formula & space group & functional & lowest optical phonon at the zone centre (negative if imaginary) [cm⁻¹] \\
\hline
ordered K0.2Na0.8I & #166 & DFT-HSE06 & 27.11 \\